Pd substituting for Cu (site 2 of 2) in Cu3In (I4/mmm) (1 in 24) was studied in PET-OMAD-S (machine-learned potential), where its substitution energy equals -0.86 eV.
As_Se (site 2 of 3) in monoclinic MgSn4Se5 (C2/m, no. 12) (site fraction 1/15) was studied in DFT (PBEsol), where its substitution energy equals 0.91 eV.
As_S (site 4 of 4) in triclinic ordered Cd0.8Hg0.2S0.8Se0.2 (P1, no. 1) (site fraction 1/16) was studied in MACE-MPA-0 (machine-learned potential), where its substitution energy equals 1.11 eV.
Lu substituting for Y in LaYOs4 (F-43m) (1 in 4) was studied in hybrid DFT (HSE06), where its substitution energy equals -0.03 eV.
Ir_Rh in hexagonal WRh3 (P6_3/mmc, no. 194) (site fraction 1/18) was studied in DFT-LDA (remark: doubtful: it includes the strain energy of another functional's geometry), where its substitution energy equals -0.13 eV.
Within r2SCAN-L, Nb_Sc in rhombohedral Sc2Hf2Co3 (R-3m, no. 166) (site fraction 1/8) (remark: doubtful: it includes the strain energy of another functional's geometry) is found to have a substitution energy of 0.81 eV.
Within PET-OMAD-S (machine-learned potential), Zr_Sc (8-fold site) in rhombohedral Sc4Pt2PdAg (R-3m, no. 166) (site fraction 1/16) is found to have a substitution energy of 0.58 eV.
Mo substituting for Nb in Nb4FeP (P4/mcc) (1 in 16) was studied in DFT (r2SCAN), where its substitution energy equals 0.38 eV.
Zn substituting for Cd (site 6 of 7) in MgCd7SSe7 (P3m1) (1 in 21) was studied in optPBE-vdW (remark: doubtful: it includes the strain energy of another functional's geometry), where its substitution energy equals -0.18 eV.
Within hybrid DFT (HSE06), Sb substituting for Sn (site 1 of 2) in SnGe (P-4m2) (1 in 16) (remark: doubtful) is found to have a substitution energy of 0.31 eV.
Within r2SCAN+SOC, Lu substituting for Sc (site 3 of 3) in Sc5AsTe5 (C2/m) (1 in 20) (remark: doubtful: it includes the strain energy of another functional's geometry) is found to have a substitution energy of -0.12 eV.
Within PET-OMat-S (machine-learned potential), Zn_Au in orthorhombic HfAuIn (Cmcm, no. 63) (site fraction 1/10) is found to have a substitution energy of 0.92 eV.